DFT results

According to HISS+SOC, AsTe (Fm-3m, no. 225) has a density of states within about 0.2 eV of the Fermi level of 0.445 states/eV per atom and a mean Fermi velocity of 16.46 10⁵ m/s.
At the WC level, BaMgAgGa (R3m, no. 160) (+3.6% uniaxial strain parallel to [0001]) shows a density of states within about 0.2 eV of the Fermi level of 0.660 states/eV per atom and a mean Fermi velocity of 3.667 10⁵ m/s.
According to GGA-PBEsol, Pu2Rh2In (P4/mbm, no. 127) has a density of states within about 0.2 eV of the Fermi level of 2.723 states/eV per atom, a spin polarisation near the Fermi level of 82.16 % and a largest spin moment on one atom of 4.561 μB.
According to SG4, Mo3PtB4 (Pmmm, no. 47) has a density of states within about 0.2 eV of the Fermi level of 0.469 states/eV per atom.
According to r²SCAN, Ba2Pt3CuSn4 (P-4m2) (+3% uniaxial strain along [001]) has a density of states within about 0.2 eV of the Fermi level of 0.495 states/eV per atom, an energy relative to the unstrained cell of 5.293 meV/atom and a uniaxial stress, positive in tension of 2.222 GPa.
According to HISS, TaTi2SiC4 (P3m1) (-4.5% biaxial strain in the (10-10) plane) has a density of states within about 0.2 eV of the Fermi level of 0.171 states/eV per atom, an energy relative to the unstrained cell of 58.26 meV/atom and a mean in-plane stress, positive in tension of -16.81 GPa.
At the LAK level, ZrMo2SiC4 (P3m1, no. 156) shows a density of states within about 0.2 eV of the Fermi level of 0.311 states/eV per atom.
At the MS-PBEl level, TiCo2IrSi5 (P3m1, no. 156) (+0.5% isotropic strain within the (0001) plane) shows a density of states within about 0.2 eV of the Fermi level of 0.493 states/eV per atom, an energy relative to the unstrained cell of 0.556 meV/atom and a mean in-plane stress, positive in tension of 1.238 GPa.
According to MS1, W5Mo4 (I4/mmm) has a density of states within about 0.2 eV of the Fermi level of 0.481 states/eV per atom.
According to r²SCAN, TaMoB (Cmcm, no. 63) has a density of states within about 0.2 eV of the Fermi level of 0.331 states/eV per atom.
At the HSE level, ZnGeSe (P3m1) shows a density of states within about 0.2 eV of the Fermi level of 0.258 states/eV per atom and a mean Fermi velocity of 9.551 10⁵ m/s.
According to HSE, Cd2Hg2SeTe3 (R-3m, no. 166) (remark: doubtful) has a density of states within about 0.2 eV of the Fermi level of 0.352 states/eV per atom.